- BaZrAs2O8 (P-3), Bi_As center, 1 in 6: HSE06 hybrid DFT theoretical gap between the highest occupied and lowest unoccupied levels 3.615 eV